Computed values

Task: estimate the rev-vdW-DF2 result for cleavage of SiH2Cl2* into SiHCl2* + H* on a Mo3Si(110) slab terminated by Si and pre-covered by 3.7 PF3 per nm² (in-plane cell area 1.35 nm²) (remark: the layer rearranges into a higher form than its reference, and a lower one may exist).
Answer: Si–H distance in the transition state, breaking bond 2.21 angstrom, ν_imag of the transition state (magnitude, slab frozen) 535 cm⁻¹, q_Bader(ads) at the TS -0.49 e and ZPVE correction to the forward barrier height -0.06 eV

Q: What does rev-vdW-DF2 give for the surface reaction SiH2Cl2(ads) → SiHCl2(ads) + H(ads) on Ni/Si-terminated NiSi(111) initially covered with PF3 at 2.6 per nm² (in-plane cell area 1.16 nm²) (remark: the barrier may be too high, as the path starts above the reactants' lowest state; the layer rearranges into a higher form than its reference, and a lower one may exist)?
A: The Si–H distance in the transition state, breaking bond is 1.60 angstrom, the ν_imag of the transition state (magnitude, slab frozen) is 129 cm⁻¹, the q_Bader(ads) at the TS is 0.02 e and the ZPVE correction to the forward barrier height is -0.03 eV.

Task: estimate the rev-vdW-DF2 result for H transfer from adsorbed SiH3 to the Si/Ti-terminated C54-TiSi2(131) surface (unit cell with a < b < c) to give SiH2* and H*.
Answer: Si–H distance in the transition state, breaking bond 2.75 angstrom, ν_imag of the transition state (magnitude, slab frozen) 270 cm⁻¹, q_Bader(ads) at the TS -0.69 e and ZPVE correction to the forward barrier height -0.07 eV

Q: What does rev-vdW-DF2 give for the reaction SiH3N(CH3)2* → SiH2N(CH3)2* + H* on Si-terminated MnP-type RhSi(011) (axes b < a < c) precovered with 3.8 CH2CHCH2 per nm² (in-plane cell area 1.58 nm²) (remark: the layer has a lower arrangement that the search missed; the layer rearranges into a higher form than its reference, and a lower one may exist)?
A: The Si–H distance in the transition state, breaking bond is 1.98 angstrom, the ν_imag of the transition state (magnitude, slab frozen) is 210 cm⁻¹, the q_Bader(ads) at the TS is 0.07 e and the ZPVE correction to the forward barrier height is -0.03 eV.

Q: What does rev-vdW-DF2 give for the reaction SiH3N(CH3)2* → SiH2N(CH3)2* + H* on Ru/Si-terminated CsCl-type RuSi(110) precovered with 14.4 Si per nm² (0.97 nm² cell) (remark: the surface itself rearranges)?
A: The Si–H distance in the transition state, breaking bond is 1.70 angstrom, the ν_imag of the transition state (magnitude, slab frozen) is 163 cm⁻¹, the q_Bader(ads) at the TS is -0.18 e and the ZPVE correction to the forward barrier height is -0.10 eV.

Task: estimate the rev-vdW-DF2 result for the reaction SiH3N(CH3)2* → SiH2N(CH3)2* + H* on Si-terminated tetragonal WSi2(112) precovered with 4.0 N(CH3)2 per nm² (1.24 nm² cell).
Answer: Si–H distance in the transition state, breaking bond 1.89 angstrom, ν_imag of the transition state (magnitude, slab frozen) 399 cm⁻¹, q_Bader(ads) at the TS -0.31 e and ZPVE correction to the forward barrier height -0.04 eV

Task: estimate the rev-vdW-DF2 result for SiH(CH3)3(a) → Si(CH3)3(a) + H(a) on the Mo(110) surface with a preadsorbed bromine density of 5.3 atoms/nm² (in-plane cell area 1.12 nm²) (remark: the layer rearranges into a higher form than its reference, and a lower one may exist).
Answer: Si–H distance in the transition state, breaking bond 1.68 angstrom, ν_imag of the transition state (magnitude, slab frozen) 89 cm⁻¹, q_Bader(ads) at the TS -0.16 e and ZPVE correction to the forward barrier height -0.03 eV

Task: estimate the rev-vdW-DF2 result for the elementary step SiH4* + F* → SiH3* + HF* on HfSi(210) with Si termination (b < c < a setting).
Answer: Si–H distance in the transition state, breaking bond 2.35 angstrom, d(H–F) at the transition state for the incipient bond 1.17 angstrom, ν_imag of the transition state (magnitude, slab frozen) 902 cm⁻¹, q_Bader(ads) at the TS -0.92 e and ZPVE correction to the forward barrier height -0.14 eV

Task: estimate the rev-vdW-DF2 result for SiH4(a) → SiH3(a) + H(a) on the Ru(0001) surface with a preadsorbed chlorine density of 6.9 atoms/nm² (in-plane cell area 1.02 nm²).
Answer: Si–H distance in the transition state, breaking bond 2.13 angstrom, ν_imag of the transition state (magnitude, slab frozen) 323 cm⁻¹, q_Bader(ads) at the TS 0.25 e and ZPVE correction to the forward barrier height -0.03 eV

Task: estimate the rev-vdW-DF2 result for the reaction Si3H8* → SiH3SiH2SiH2* + H* on Si-terminated CoSi2(111) precovered with 3.4 acac per nm² (1.49 nm² cell, acac: acetylacetonate) (remark: the layer has a lower arrangement that the search missed).
Answer: Si–H distance in the transition state, breaking bond 1.82 angstrom, ν_imag of the transition state (magnitude, slab frozen) 904 cm⁻¹, q_Bader(ads) at the TS -0.37 e and ZPVE correction to the forward barrier height -0.09 eV

Task: estimate the rev-vdW-DF2 result for Si3H8(a) → SiH3SiHSiH3(a) + H(a) on Si-terminated t-MoSi2(112) predosed to a coverage of 6.5 Br atoms/nm² (in-plane cell area 1.24 nm²) (remark: the layer has a lower arrangement that the search missed; the surface itself rearranges; the layer rearranges into a higher form than its reference, and a lower one may exist).
Answer: Si–H distance in the transition state, breaking bond 2.15 angstrom, ν_imag of the transition state (magnitude, slab frozen) 449 cm⁻¹, q_Bader(ads) at the TS -0.26 e and ZPVE correction to the forward barrier height -0.06 eV

Q: What does rev-vdW-DF2 give for the elementary step Si2H6* → SiH3SiH2* + H* on the Si termination of NbSi2(10-12) at 6.5 nm⁻² Br precoverage (in-plane cell area 1.53 nm²) (remark: the saddle has no imaginary mode on a rigid slab; the surface itself rearranges; DFT didn't follow the whole path)?
A: The Si–H distance in the transition state, breaking bond is 1.84 angstrom, the q_Bader(ads) at the TS is -0.43 e and the ZPVE correction to the forward barrier height is -0.06 eV.

Q: What does rev-vdW-DF2 give for Si3H8* → SiH3SiHSiH3* + H* on Cl-precovered Co/Si-terminated CoSi(100) (8.5 Cl/nm²) (in-plane cell area 1.17 nm²) (remark: the surface itself rearranges; the layer rearranges into a higher form than its reference, and a lower one may exist; the barrier may be too low, as DFT didn't follow the whole path)?
A: The Si–H distance in the transition state, breaking bond is 2.30 angstrom, the ν_imag of the transition state (magnitude, slab frozen) is 412 cm⁻¹, the q_Bader(ads) at the TS is 0.03 e and the ZPVE correction to the forward barrier height is -0.03 eV.